First-principles data

Compound	Case	Theory	Remark	Nuclear quadrupole coupling constant for niobium-93 [MHz]
monoclinic hafnium oxide	V_O-Nb_Hf pair, charge 0, spin 1/2, on the O site with 4 Hf at a mean 2.20 Å, about C1 symmetry, nucleus: Nb with 6 O at 2.04 to 2.24 Å, part of the defect and with the most spin	PBEsol on HSE06 geometries	not checked against measurements	-77.3